compound & symmetry & method & ΔE$_{f}$ [eV atom⁻¹] \\
\hline
FH$_{4}$KN$_{2}$Zn & No. 63 & HSE06 & -0.71 \\